MgO$_{5}$Se$_{2}$ (space group Pbcn), neutral $\mathrm{V_{Mg}}$ defect, 32-atom cell, from the pure elements by DFT-PBE (remark: doubtful: it includes the strain energy of another functional's geometry) → E$_{f}$ 8.9 eV
hafnium titanium sulfide (HfTiS$_{4}$), neutral $\mathrm{V_{Ti}}$ defect in a sheet, 36-atom cell by DFT-PBE → total spin moment per cell 2 μ_B, largest local magnetic moment (spin contribution) 0.274 μ_B
alpha-quartz GeO$_{2}$ (0001) surface (space group P3$_{2}$21), 7.6 Å film by DFT (LDA) (remark: doubtful: it includes the strain energy of another functional's geometry) → surface formation energy 0.9 J/m2
orthorhombic B$_{2}$Ru, $\mathrm{Co_{Ru}}$ defect, 1 in 8 by DFT-r2SCAN → N(E) within ~0.4 eV of E$_{F}$ 0.282 states/eV per atom